Simulation summary

- HfSnZr2O8, sheet: SevenNet-0+D3(BJ) (machine-learned potential) energy of mixing from HfZrO4 and SnZrO4 as such sheets 7.258 meV/atom